Within r2SCANh, Bi2Ca2Sr (space group Cmc21) is found to have a ΔHf of -1.10 eV atom⁻¹. CrK2RbF6 (space group Fm-3m) was studied in r2SCAN+U, where its ΔHf equals -3.04 eV atom⁻¹. Within r²SCAN, Ni3PtO6 (space group R3) is found to have a ΔHf of -0.96 eV atom⁻¹. Within GGA-PBE, CoV2B2 (space group Cmmm) is found to have a ΔHf of -0.62 eV atom⁻¹. Sn3Rh4Ti2 (space group R-3m) was studied in r²SCAN, where its ΔHf equals -0.65 eV atom⁻¹. Within GGA-PBE, AlOs5Ta2B2 (space group P4/mbm) is found to have a ΔHf of -0.44 eV atom⁻¹. SnGaTa6 (space group Pm-3) was studied in GGA-PBE, where its ΔHf equals -0.04 eV atom⁻¹. ThLaSb (space group P4/nmm) was studied in r2SCAN+rVV10, where its ΔHf equals -0.88 eV atom⁻¹. Within r2SCAN+rVV10, Au3KS2 (space group R-3m) is found to have a ΔHf of -0.42 eV atom⁻¹. Within r2SCAN+U, MoCsF3 (space group I4/mcm) is found to have a ΔHf of -2.56 eV atom⁻¹. Within GGA-PBE, PtSn4 (space group Ccce) is found to have a ΔHf of -0.27 eV atom⁻¹. KHSO4·H2O (space group P1) was studied in r2SCAN+rVV10, where its ΔHf equals -1.47 eV atom⁻¹.